gaseous SiHEt2, name: diethylhydridosilicon
functional: ωB97M-V//ωB97X-D3(BJ)
Si-centred 3p character of the orbital holding the additional electron in the structurally relaxed anion: 68 %
Si-centred 3s character of the orbital holding the additional electron in the structurally relaxed anion: 17 %
C-centred 2p character of the orbital holding the additional electron in the structurally relaxed anion: 6 %
H-centred 1s character of the orbital holding the additional electron in the structurally relaxed anion: 6 %
RMS radius of the excess-electron orbital in the relaxed anion: 1.9 Å

gaseous SiMe(CF3), name: methyl(trifluoromethyl)silicon
functional: ωB97M-V//ωB97X-D3(BJ)
Si-centred 3p character of the orbital holding the additional electron in the structurally relaxed anion: 90 %
RMS radius of the excess-electron orbital in the relaxed anion: 1.9 Å

gaseous SiH2(NH2), name: amidodihydridosilicon
functional: ωB97M-V//ωB97X-D3(BJ)
Si-centred 3p character of the orbital holding the additional electron in the structurally relaxed anion: 69 %
Si-centred 3s character of the orbital holding the additional electron in the structurally relaxed anion: 19 %
H-centred 1s character of the orbital holding the additional electron in the structurally relaxed anion: 8 %
RMS radius of the excess-electron orbital in the relaxed anion: 1.8 Å

gaseous Si(vinyl)F2, name: difluoro(vinyl)silicon
functional: ωB97M-V//ωB97X-D3(BJ)
Si-centred 3p character of the orbital holding the additional electron in the structurally relaxed anion: 41 %
Si-centred 3s character of the orbital holding the additional electron in the structurally relaxed anion: 29 %
F-centred 2p character of the orbital holding the additional electron in the structurally relaxed anion: 10 %
C-centred 2p character of the orbital holding the additional electron in the structurally relaxed anion: 8 %
residual weight of the relaxed anion's extra-electron orbital after projecting out the occupied free-atom shells: 5 %
RMS radius of the excess-electron orbital in the relaxed anion: 1.8 Å

gaseous Si(SiH3)Cl, name: chloro(silyl)silicon
functional: ωB97M-V//ωB97X-D3(BJ)
Si-centred 3p character of the orbital holding the additional electron in the structurally relaxed anion: 84 %
Cl-centred 3p character of the orbital holding the additional electron in the structurally relaxed anion: 7 %
H-centred 1s character of the orbital holding the additional electron in the structurally relaxed anion: 6 %
RMS radius of the excess-electron orbital in the relaxed anion: 2.0 Å

gaseous Si(OtBu)3, name: tris(tert-butoxo)silicon
functional: ωB97M-V//ωB97X-D3(BJ)
Si-centred 3p character of the orbital holding the additional electron in the structurally relaxed anion: 37 %
Si-centred 3s character of the orbital holding the additional electron in the structurally relaxed anion: 30 %
O-centred 2p character of the orbital holding the additional electron in the structurally relaxed anion: 21 %
C-centred 2p character of the orbital holding the additional electron in the structurally relaxed anion: 6 %
RMS radius of the excess-electron orbital in the relaxed anion: 1.9 Å

gaseous Si(OH)(OtBu)2, name: bis(tert-butoxo)(hydroxo)silicon
functional: ωB97M-V//ωB97X-D3(BJ)
Si-centred 3p character of the orbital holding the additional electron in the structurally relaxed anion: 35 %
Si-centred 3s character of the orbital holding the additional electron in the structurally relaxed anion: 30 %
O-centred 2p character of the orbital holding the additional electron in the structurally relaxed anion: 21 %
H-centred 1s character of the orbital holding the additional electron in the structurally relaxed anion: 4 %
RMS radius of the excess-electron orbital in the relaxed anion: 1.9 Å

gaseous Si(OMe)2(OiPr), name: isopropoxodimethoxosilicon
functional: ωB97M-V//ωB97X-D3(BJ)
Si-centred 3p character of the orbital holding the additional electron in the structurally relaxed anion: 39 %
Si-centred 3s character of the orbital holding the additional electron in the structurally relaxed anion: 30 %
O-centred 2p character of the orbital holding the additional electron in the structurally relaxed anion: 20 %
C-centred 2p character of the orbital holding the additional electron in the structurally relaxed anion: 5 %
RMS radius of the excess-electron orbital in the relaxed anion: 1.8 Å

gaseous SiMe2Br, name: bromodimethylsilicon
functional: ωB97M-V//ωB97X-D3(BJ)
Si-centred 3p character of the orbital holding the additional electron in the structurally relaxed anion: 50 %
Si-centred 3s character of the orbital holding the additional electron in the structurally relaxed anion: 23 %
Br-centred 4p character of the orbital holding the additional electron in the structurally relaxed anion: 9 %
C-centred 2p character of the orbital holding the additional electron in the structurally relaxed anion: 7 %
H-centred 1s character of the orbital holding the additional electron in the structurally relaxed anion: 6 %
RMS radius of the excess-electron orbital in the relaxed anion: 2.0 Å